Q: What does G0W0+BSE give for LaKO2 (#194) (using the KYO2 cell parameters)?
A: The refractive index at 589 nm with excitons is 2.033.

Task: estimate the HSE06+BSE result for pyrite-type SiN2 (uniaxial [001] strain of -2.4%).
Answer: refractive index at 589 nm with excitons 2.324

Q: What does HSE06+BSE give for Zn2PN3 (Cmc21) (-1% biaxial strain in the (001) plane)?
A: The refractive index at 589 nm with excitons is 2.255.

Q: What does HSE06+BSE give for NbSeSH (#160) (uniaxial [11-20] strain of -3%)?
A: The refractive index at 589 nm with excitons is 3.760.

Task: estimate the HSE06+BSE result for MgSr2I6 (#12).
Answer: refractive index at 589 nm with excitons 2.178

Task: estimate the HSE06+BSE result for BaSr2Mg3O6 (C2).
Answer: refractive index at 589 nm with excitons 1.940

Q: What does HSE06+BSE give for AlGa2N3 (#22)?
A: The refractive index at 589 nm with excitons is 2.325.

Q: What does HSE06+BSE give for NbAlPb2O6 (#225)?
A: The refractive index at 589 nm with excitons is 2.628.

Q: What does HSE06+BSE give for MgBrI (#186) (pressure: 4 GPa)?
A: The refractive index at 589 nm with excitons is 2.241.

Task: estimate the HSE06+BSE result for LuSbO4 (#88).
Answer: refractive index at 589 nm with excitons 2.087

Task: estimate the HSE06+BSE result for ilmenite-type zinc metasilicate (#148) (uniaxial [0001] strain of +3.6%).
Answer: refractive index at 589 nm with excitons 1.932
Experiment gives unstrained ZnSiO3 (amorphous) a refractive index of 1.65 (at 589 nm).

Task: estimate the HSE06+BSE result for Al5Ga3N8 (C222) (+1.5% uniaxial strain along [100]).
Answer: refractive index at 589 nm with excitons 2.395